We ran vdW-DF-cx on a tetragonal Sc<sub>2</sub>BaAs<sub>2</sub>(101) slab [I4/mmm] (8.3 Å thick film) and found that its D(E) averaged from about 0.2 eV below to about 0.2 eV above E<sub>F</sub> is 1.015 states/eV per atom.
When tetragonal TaLaGe [P4/nmm] is calculated with DFT (r2SCAN), the D(E) averaged from about 0.2 eV below to about 0.2 eV above E<sub>F</sub> is 0.702 states/eV per atom.
We ran HSEsol on a monoclinic Pb<sub>2</sub>RuKO<sub>6</sub>(010) slab [P2<sub>1</sub>/c] (12.5 Å thick film) and found that its D(E) averaged from about 0.2 eV below to about 0.2 eV above E<sub>F</sub> is 0.113 states/eV per atom, its electron spin polarization in an energy window around E<sub>F</sub> is -21.46 % and its maximum local spin moment is 1.409 μB.
When a rhombohedral PtY<sub>2</sub>Te(11-20) slab [R3m] (10.3 Å thick film) is calculated with hybrid DFT (HSE06), the D(E) averaged from about 0.2 eV below to about 0.2 eV above E<sub>F</sub> is 0.281 states/eV per atom.
We ran DFT (PBEsol) on a cubic GaPd(001) slab [P2<sub>1</sub>3] (7.3 Å thick film) and found that its D(E) averaged from about 0.2 eV below to about 0.2 eV above E<sub>F</sub> is 0.352 states/eV per atom.
When a rhombohedral ZrScPSe(11-20) slab [R3m] (3.7 Å thick film) is calculated with DFT (PBEsol), the D(E) averaged from about 0.2 eV below to about 0.2 eV above E<sub>F</sub> is 0.901 states/eV per atom.
We ran vdW-DF2 on a cubic CoFeTaTi(110) slab [F-43m] (4.2 Å thick film) and found that its D(E) averaged from about 0.2 eV below to about 0.2 eV above E<sub>F</sub> is 1.006 states/eV per atom, its electron spin polarization in an energy window around E<sub>F</sub> is -0.91 % and its maximum local spin moment is 0.226 μB.
We ran DFT (r2SCAN) on the (001) surface of RhCo3Ni2Al6 [C2/m] (12.2 Å film) and found that its D(E) averaged from about 0.2 eV below to about 0.2 eV above E<sub>F</sub> is 0.377 states/eV per atom, its electron spin polarization in an energy window around E<sub>F</sub> is 17.37 % and its maximum local spin moment is 1.124 μB.
We ran optB86b-vdW on a tetragonal HfScN<sub>2</sub>(110) slab [P4/mmm] (11.2 Å thick film) and found that its D(E) averaged from about 0.2 eV below to about 0.2 eV above E<sub>F</sub> is 0.286 states/eV per atom.
We ran hybrid DFT (HSE06) on the (100) surface of CoNbGe2 [P4/nmm] (7.4 Å film) and found that its D(E) averaged from about 0.2 eV below to about 0.2 eV above E<sub>F</sub> is 0.368 states/eV per atom.
When a (101) slab of Zr<sub>2</sub>Ge (roughly 10 angstroms thick) is calculated with DFT (r2SCAN), the D(E) averaged from about 0.2 eV below to about 0.2 eV above E<sub>F</sub> is 0.696 states/eV per atom.
We ran r²SCAN+SOC on a tetragonal Sc<sub>2</sub>SbTe(110) slab [P4/mmm] (11.6 Å thick film) and found that its D(E) averaged from about 0.2 eV below to about 0.2 eV above E<sub>F</sub> is 0.557 states/eV per atom.
When tetragonal Ir<sub>3</sub>V<sub>2</sub>Mg [P4/mmm] is calculated with DFT (PBEsol), the D(E) averaged from about 0.2 eV below to about 0.2 eV above E<sub>F</sub> is 0.937 states/eV per atom, the VRH shear modulus G is 107.2 GPa, the Young's modulus (Voigt–Reuss–Hill average) is 276.0 GPa, the second-order elastic constant C<sub>11</sub> is 392.3 GPa, the second-order elastic constant C<sub>12</sub> is 117.2 GPa and the second-order elastic constant C<sub>13</sub> is 163.6 GPa.
We ran DFT (PBEsol) on the (11-20) surface of PtPdNi2 [R-3m] (5.3 Å film) and found that its D(E) averaged from about 0.2 eV below to about 0.2 eV above E<sub>F</sub> is 1.767 states/eV per atom, its electron spin polarization in an energy window around E<sub>F</sub> is -71.51 % and its maximum local spin moment is 0.944 μB.
When a (001) film of Sc2N (about 7 Å thick, with Al for the outermost Sc) is calculated with DFT (PBEsol), the D(E) averaged from about 0.2 eV below to about 0.2 eV above E<sub>F</sub> is 0.368 states/eV per atom.
When orthorhombic RhLaGe<sub>2</sub> [Cmcm] is calculated with vdW-DF2, the D(E) averaged from about 0.2 eV below to about 0.2 eV above E<sub>F</sub> is 0.529 states/eV per atom.
We ran DFT (r2SCAN) on a rhombohedral Al<sub>3</sub>PtRu<sub>4</sub>Ti<sub>2</sub>(11-20) slab [R3m] (6.4 Å thick film) and found that its D(E) averaged from about 0.2 eV below to about 0.2 eV above E<sub>F</sub> is 0.595 states/eV per atom.
We ran hybrid DFT (HSE06) on the (001) surface of TiTa6W5 [Immm] (6.8 Å film) and found that its D(E) averaged from about 0.2 eV below to about 0.2 eV above E<sub>F</sub> is 0.804 states/eV per atom.
When a tetragonal HfGe<sub>2</sub>BiO<sub>8</sub>(100) slab [I-4m2] (10.2 Å thick film) is calculated with r²SCAN+D3(BJ), the D(E) averaged from about 0.2 eV below to about 0.2 eV above E<sub>F</sub> is 0.197 states/eV per atom.
We ran vdW-DF-cx on a tetragonal PdMoHf<sub>2</sub>(110) slab [P4/mmm] (4.7 Å thick film) and found that its D(E) averaged from about 0.2 eV below to about 0.2 eV above E<sub>F</sub> is 1.136 states/eV per atom.
We ran DFT (r2SCAN) on a hexagonal In<sub>2</sub>PtIrMg<sub>4</sub>(11-20) slab [P-6m2] (6.9 Å thick film) (remark: doubtful) and found that its D(E) averaged from about 0.2 eV below to about 0.2 eV above E<sub>F</sub> is 0.569 states/eV per atom.
We ran DFT (PBEsol) on a (110) slab of InCuRhZr (thickness ≈ 9 Å, Au substituted for the outermost Cu) and found that its D(E) averaged from about 0.2 eV below to about 0.2 eV above E<sub>F</sub> is 0.711 states/eV per atom.
We ran DFT (PBEsol) on a monoclinic GaZnMg(110) slab [C2/m] (11.1 Å thick film) (remark: doubtful) and found that its D(E) averaged from about 0.2 eV below to about 0.2 eV above E<sub>F</sub> is 0.378 states/eV per atom.
We ran DFT (r2SCAN) on a (100) slab of Zn<sub>3</sub>Ru (thickness ≈ 7 Å, Ag substituted for the outermost Zn) and found that its D(E) averaged from about 0.2 eV below to about 0.2 eV above E<sub>F</sub> is 0.414 states/eV per atom, its electron spin polarization in an energy window around E<sub>F</sub> is -5.00 % and its maximum local spin moment is 1.267 μB.
When a tetragonal FeScGe(001) slab [I4/mmm] (12.5 Å thick film) is calculated with DFT (r2SCAN) (remark: doubtful), the D(E) averaged from about 0.2 eV below to about 0.2 eV above E<sub>F</sub> is 0.289 states/eV per atom, the electron spin polarization in an energy window around E<sub>F</sub> is -10.07 % and the maximum local spin moment is 0.827 μB.
We ran HSEsol on a monoclinic V<sub>5</sub>TaC<sub>6</sub>(010) slab [C2/m] (8.9 Å thick film) and found that its D(E) averaged from about 0.2 eV below to about 0.2 eV above E<sub>F</sub> is 0.293 states/eV per atom.
We ran hybrid DFT (HSE06) on a tetragonal NiCu<sub>2</sub>AsS<sub>4</sub>(100) slab [I-42m] (5.2 Å thick film) and found that its D(E) averaged from about 0.2 eV below to about 0.2 eV above E<sub>F</sub> is 0.167 states/eV per atom.
When Ag3Cu [P-6m2] is calculated with MS-B86bl, the D(E) averaged from about 0.2 eV below to about 0.2 eV above E<sub>F</sub> is 0.293 states/eV per atom and the ⟨v<sub>F</sub>⟩ is 12.30 10⁵ m/s.
When Co5Pd [P-3m1] is calculated with DFT (PBEsol), the D(E) averaged from about 0.2 eV below to about 0.2 eV above E<sub>F</sub> is 1.092 states/eV per atom, the electron spin polarization in an energy window around E<sub>F</sub> is -70.56 %, the VRH shear modulus G is 107.0 GPa, the Young's modulus (Voigt–Reuss–Hill average) is 278.0 GPa, the second-order elastic constant C<sub>11</sub> is 404.6 GPa and the second-order elastic constant C<sub>12</sub> is 157.4 GPa.
We ran WC on a (001) slab of In<sub>3</sub>Au<sub>4</sub>Pd<sub>2</sub> (roughly 8 angstroms thick, using the ordered phase's crystallographic axes, outermost indium atoms replaced by tin) and found that its D(E) averaged from about 0.2 eV below to about 0.2 eV above E<sub>F</sub> is 0.351 states/eV per atom.
We ran DFT (PBEsol) on an orthorhombic Pd<sub>4</sub>Pt<sub>5</sub>(001) slab [Immm] (5.8 Å thick film) and found that its D(E) averaged from about 0.2 eV below to about 0.2 eV above E<sub>F</sub> is 2.027 states/eV per atom.
When a monoclinic Nb<sub>2</sub>ScO<sub>6</sub>(001) slab [P2<sub>1</sub>/c] (8.5 Å thick film) is calculated with DFT (r2SCAN), the D(E) averaged from about 0.2 eV below to about 0.2 eV above E<sub>F</sub> is 0.171 states/eV per atom.